Formula; Space group; System; Functional; Remark; Result; lab value
Zr2Nb3N5 (zirconium niobium nitride); R-3m; -; GGA-PBE; -; density of states within about 0.2 eV of the Fermi level 0.427 states/eV per atom; -
AsSbS3; -; atomically thin sheet; GGA-PBEsol; doubtful; electron affinity 4.89 eV; -
Nb3W3Zn4 intermetallic; Amm2; (010) biaxial strain, ε = -2.4%; GGA-PBEsol; -; density of states within about 0.2 eV of the Fermi level 0.413 states/eV per atom; -
InAlAsSb; Ima2; Cm site ordering; PET-OMAD-S+D3(BJ) (machine-learned potential); -; energy of formation -0.09 eV per atom; -
CsCl-type CsBr; Pm-3m; +2.4% biaxial strain in the (110) plane; GGA-PBE; -; "energy relative to the unstrained cell 2.818 meV/atom; mean in-plane stress, positive in tension 0.447 GPa"; -
TiVN2 (titanium vanadium nitride); Pmm2; (010) biaxial strain, ε = -1%; GFN1-xTB (tight binding); -; volume 8.5 Å³ per atom; -
Co2ZrSnH6 (cobalt zirconium tin hydride); Amm2; -; PET-OMat-S (machine-learned potential); -; bulk modulus 90 GPa; -
VOCl; Pmmn; +2.25% biaxial strain in the (001) plane; r2SCAN+D3(BJ); -; "longest distance from V to its first shell of neighbours 2.380 Å; strain normal to the (001) plane -2.284 %"; -
CdZnGe2O6; R3; -; MACE-MPA-0 (machine-learned potential); -; "elastic constant C44 18.57 GPa; Poisson's ratio (Hill average) 0.308; longitudinal speed of sound in a polycrystal 4.969 km/s; transverse speed of sound in a polycrystal 2.619 km/s; elastic Debye temperature 390.4 K"; -
MoC (molybdenum carbide); F-43m; -; GGA-PBE; -; "density of states within about 0.2 eV of the Fermi level 0.632 states/eV per atom; mean Fermi velocity 3.658 10⁵ m/s"; -
Pt3Fe intermetallic; P4/mmm; uniaxial strain ε = +0.8% along [100]; LDA; -; "density of states within about 0.4 eV of the Fermi level 1.029 states/eV per atom; largest spin moment on one atom 3.054 μB; energy relative to the unstrained cell 0.626 meV/atom; uniaxial stress, positive in tension 1.908 GPa"; unstrained Pt3Fe (Cu3Au type, Pm-3m): ordered moment = 3.3 μB (for Fe, atomically ordered, neutron diffraction)
SnSi3C2Ge2; Pm; -; PET-OMat-S (machine-learned potential); -; volume 16.2 Å³ per atom; -